DFT results

We ran r2SCAN ΔSCF on r2SCAN+rVV10 geometries on a C atom (bonded to H, N and 2 C; one of 2 alike) of intact adsorbed SiH3(NiPr2) on Mo(110)-(2×1) with 0.5 ML of O in threefold hollow sites (at a coverage of 0.89/nm²) (remark: not checked against measurements; at best metastable, as a reacted form is lower; the hole is probably overscreened in this small cell) and found that its core-level C 1s binding-energy shift (relative to C bonded to H, N and 2 C in gaseous SiH3(NiPr2), after adding the adsorbate-free surface's work function) is -0.24 eV.
When a C atom (in C2H4O2; bonded to 2 O and C, and to Si of the surface) of reacted acetic acid (inserted into a surface Si-Si bond) on bare Si(111), with adatoms and rest atoms (2×2) (coverage 0.65 per nm²) is calculated with r2SCAN ΔSCF on r2SCAN+rVV10 geometries (remark: not checked against measurements; the real surface's full reconstruction is left out; other products may be lower), the C 1s XPS chemical shift referenced to the C atom bonded to C and 2 O in the free AcOH molecule is -3.56 eV, the C 1s BE shift due to initial-state effects (ref. C bound to 2 O and C in AcOH vapour) is -0.17 eV and the final-state contribution to the C 1s core-level shift relative to C bonded to 2 O and C in gas-phase AcOH is -3.39 eV.
When a C atom (bonded to H and 2 C; one of 5 alike) of intact adsorbed aniline on pristine GaAs(110) (at a coverage of 0.74/nm²) is calculated with PBEsol ΔSCF on r2SCAN+rVV10 geometries (remark: not checked against measurements; less sure, as electrons probably drifted into a level that the hole pulls down), the C 1s BE shift vs. C bound to H and 2 C in aniline vapor, averaged over 5 such atoms is -0.07 eV.
We ran RPBE ΔSCF on r2SCAN+rVV10 geometries on a C atom (in C2H5; bonded to 2 H and C, and to 2 Cu of the surface) of the adsorbed product of the step ZnEt* → Zn* + Et* (earlier: ZnEt2 dissociates at its bond to Et) on clean Cu(111) (at a coverage of 1.14/nm²) (remark: not checked against measurements; the product may have lower forms) and found that its ΔBE (C 1s, adsorbate-free surface WF added) vs. C bonded to 3 H and C in DEZn gas is -2.14 eV.
We ran PBEsol ΔSCF on r2SCAN+rVV10 geometries on a C atom (in C4H10AlO; bonded to H, O and 2 C) of the adsorbed product of the step O-H* + AlMe2(OiPr) → O-AlMe(OiPr)* + CH4 on OH/H-terminated Ge(100)-(2×1) (one of each per dimer, all OH on the same side of the dimer row) (at a coverage of 0.78/nm²) (remark: not checked against measurements; the product may have lower forms) and found that its C 1s binding energy shift relative to C bonded to H, O and 2 C in gas-phase AlMe2(OiPr) is -1.31 eV.
We ran r2SCAN ΔSCF on r2SCAN+rVV10 geometries on a C atom (in a molecule with no bond to the surface; bonded to 3 C and Hf; one of 2 alike) of intact adsorbed Hf(MeCp)2Me(OMe) on hydroxylated α-Al2O3(0001), with 15.3 bridging OH per nm² (coverage 0.73 per nm²) (remark: not checked against measurements) and found that its core-level C 1s binding-energy shift (relative to C bonded to 3 C and Hf in gaseous Hf(MeCp)2Me(OMe)) is -0.85 eV, its initial-state part of the C 1s shift (relative to C bonded to 3 C and Hf in gaseous Hf(MeCp)2Me(OMe)) is -0.16 eV and its final-state (screening) part of the C 1s shift (relative to C bonded to 3 C and Hf in gaseous Hf(MeCp)2Me(OMe)) is -0.69 eV.
We ran RPBE ΔSCF on r2SCAN+rVV10 geometries on a C atom (bonded to H and 2 C; one of 4 alike) of intact adsorbed benzotriazole on Ir(111)-(2×2) with 0.25 ML of O in fcc sites (at a coverage of 0.98/nm²) (remark: not checked against measurements; a charge-transfer final state, so the main line may lie higher) and found that its core-level C 1s binding-energy shift (relative to C bonded to H and 2 C in gaseous benzotriazole, a mean over 4 such atoms, after adding the adsorbate-free surface's work function) is -0.66 eV.
We ran HSE06 ΔSCF on r2SCAN+rVV10 geometries on a C atom (in C7H9Ru; bonded to H, 2 C and Ru; one of 4 alike) of the adsorbed product of the step O-H* + Ru(EtCp)(dmpd) → O-Ru(EtCp)* + Hdmpd (dmpd = 2,4-dimethylpentadienyl) on hydroxylated α-cristobalite SiO₂(101) (single silanols, 4.9 OH/nm²) (at a coverage of 0.61/nm²) (remark: not checked against measurements; the product may have lower forms) and found that its core-level C 1s binding-energy shift (relative to C bonded to H, 2 C and Ru in gaseous Ru(EtCp)(dmpd), C-C 1.43 Å, C-Ru 2.22 Å) is 0.58 eV.
We ran PBEsol ΔSCF on r2SCAN+rVV10 geometries on a C atom (bonded to H, O and 2 C) of intact adsorbed iPrOH on hydroxylated hexagonal La₂O₃(0001) surface at a coverage of 10.0 OH nm⁻² (at a coverage of 0.83/nm²) (remark: not checked against measurements; one of several forms of this termination; the surface is metastable, as it has a lower form; a little less sure, as it converged slowly) and found that its C 1s XPS binding-energy shift vs. the C with H, O and 2 C neighbors in gas-phase isopropanol is -1.51 eV.
We ran r2SCAN ΔSCF on r2SCAN+rVV10 geometries on a C atom (in C4H10Ga; bonded to 2 H, C and Ga; one of 2 alike) of reacted GaEt3 (split into C4H10Ga (on O) and C2H5 (on Zn)) on hydroxylated wurtzite ZnO(0001), with 5.6 bridging OH per nm² (coverage 0.92 per nm²) (remark: not checked against measurements; the slab has an unscreened polarization field; other products may be lower) and found that its C 1s binding energy shift referenced to C bonded to 2 H, C and Ga in gaseous triethylgallium is -2.68 eV, its initial-state contribution to the C 1s core-level shift relative to C bonded to 2 H, C and Ga in gas-phase GaEt3 is -1.69 eV and its final-state (screening) part of the C 1s shift (relative to C bonded to 2 H, C and Ga in gaseous GaEt3) is -0.99 eV.
When a C atom (bonded to 2 H, C and Ga, and to Hf of the surface) of intact adsorbed GaEt3 on clean (001)-oriented monoclinic HfO₂ surface (at a coverage of 0.95/nm²) is calculated with HSE06 ΔSCF on r2SCAN+rVV10 geometries (remark: not checked against measurements; the surface is metastable, as it has a lower form), the C 1s binding energy shift referenced to C bonded to 2 H, C and Ga in gaseous triethylgallium is -0.17 eV.
When a C atom (in C12H33HfN4; bonded to 3 H and N; C-N 1.48 Å) of reacted Hf(NEtMe)4 (turned into C12H33HfN4 (with H from the slab, on O)) on (111) facet of In₂O₃ in the bixbyite structure, hydroxylated to 3.4 bridging OH per nm² (at a coverage of 0.56/nm²) is calculated with PBEsol ΔSCF on r2SCAN+rVV10 geometries (remark: not checked against measurements; other products may be lower), the core-level C 1s binding-energy shift relative to C bonded to 3 H and N in gaseous Hf(NEtMe)4, a mean over 4 such atoms is -0.24 eV.
When a C atom (in C8H13Pt; bonded to H and 2 C; C-C 1.37 to 1.45 Å) of reacted Pt(MeCp)Me3 (split into C8H13Pt (on Ge and Si) and CH3 (on Si)) on bare Si0.5Ge0.5(100), with buckled dimers (p(2×2)) (coverage 0.82 per nm²) is calculated with PBEsol ΔSCF on r2SCAN+rVV10 geometries (remark: not checked against measurements; one random arrangement of the alloy; other products may be lower; less sure, as electrons probably drifted into a level that the hole pulls down), the core-level C 1s binding-energy shift (relative to C bonded to H, 2 C and Pt in gaseous Pt(MeCp)Me3, a mean over 2 such atoms) is -1.16 eV.
We ran PBEsol ΔSCF on r2SCAN+rVV10 geometries on a C atom (bonded to 3 H and Al; C-Al 1.97 Å) of intact adsorbed AlMe2Cl on pristine anatase TiO₂(101) (at a coverage of 0.86/nm²) (remark: not checked against measurements) and found that its C 1s core-level shift (CLS) referenced to C coordinated by 3 H and Al in the free AlMe2Cl molecule is -1.62 eV.
We ran HSE06 ΔSCF on a C atom (bonded to 1 C at 1.52 Å and 3 Si at 1.95 Å; 1.5 Å from the defect's centre; 1.3 Å into the 4H-SiC from the interface at the Si face (0001) of 4H-SiC) at a regular C-C bond with added NH (charge +1; spin moment 1 μB; 0.1 Å into the 4H-SiC from the interface at the Si face (0001) of 4H-SiC) in a stack of SiO2 on the polar faces of 4H-SiC (model 4) (remark: atoms' shifts narrowly missed their lab check; one small model of the interface; the mean of any spin-split line; a bond of the stack has broken; the named bond stays whole, and another breaks) and found that its C 1s core-level shift relative to the mean binding energy inside defect-free 4H-SiC is 1.75 eV.
When a C atom (in a molecule with no bond to the surface; bonded to 3 H and N; one of 2 alike) of intact adsorbed SiMe3(NMe2) on Ru(0001), with a full layer of H in fcc hollows (coverage 0.99 per nm²) is calculated with PBEsol ΔSCF on r2SCAN+rVV10 geometries (remark: not checked against measurements), the core-level C 1s binding-energy shift (relative to C bonded to 3 H and N in gaseous SiMe3(NMe2), after adding the adsorbate-free surface's work function) is -1.11 eV.